Computed values

GaAl₄P₃As₂ (R3m) by DFT (PBEsol) → me* 0.33 mₑ
hafnium titanate (HfTiO₄) (P2₁2₁2), neutral vacancy on the Hf sublattice, 24-atom simulation cell by DFT (PBEsol) → total spin magnetic moment of the cell 4 μB, highest spin moment of any atom 0.541 μB
HfZrC₂ (P4/mmm), neutral vacancy on the Zr sublattice, 32-atom simulation cell by DFT (PBEsol) → average outward displacement of the defect's nearest neighbors 0.085 angstrom, maximum host-atom displacement 0.087 angstrom
RbBa₃ (P6₃/mmc) by DFT (PBEsol) → E_form 0.13 eV/atom
β-Sn3N4 (P63/m), (0001) surface, 6.9 Å film by PET-MAD-S 1.6 (machine-learned potential) → surface formation energy 1.69 J/m²
HgCd₂S₂Se(11-20) (P3m1), d_slab = 8.4 Å by DFT (PBEsol) → mean distance to the closest neighbouring atom 2.495 angstrom, vertical distance between the film's topmost and bottommost nuclei 6.957 angstrom, shortest interatomic contact 2.466 angstrom
O1-nickel dioxide, neutral F interstitial, 27-atom simulation cell by WC → total spin magnetic moment of the cell 0.924 μB, highest spin moment of any atom 0.165 μB
MoWO₆ (P4mm), neutral Mo antisite on the W site, 32-atom supercell, elemental reference states by DFT (PBEsol) → energy of formation 0.82 eV
PtNiGeSi (P21/m) by r2SCAN meta-GGA → shortest interatomic contact 2.346 angstrom
GST124 (GeSb₂Te₄) (R3m), sheet, 1 monolayer by DFT-LDA → cleaving energy 0.34 J/m²
GaAl (R-3m), In at the Al position, 1 of 16 replaced by DFT-LDA (remark: doubtful) → electronic density of states near the Fermi level (within about 0.4 eV) 0.412 states/eV per atom
Zr₂CN (R-3m) by DFT (PBE) (remark: doubtful: it includes the strain energy of another functional's geometry) → E_form -1.51 eV/atom